First-principles data

When monoclinic Li7Mn4IrO12 in C2, No. 5 is calculated with DFT-PBEsol, the ΔE_f is -1.83 eV/atom.